BaSr3Pd4Te4 [C2]; PBE0 (remark: doubtful: it includes the strain energy of another functional's geometry); energy of mixing from BaPdTe and SrPdTe in the I41md structure 4.078 meV/atom
Ba3Pd4SrTe4 [C2, #5]; HSE06; energy of mixing from BaPdTe and SrPdTe in the I41md structure 4.277 meV/atom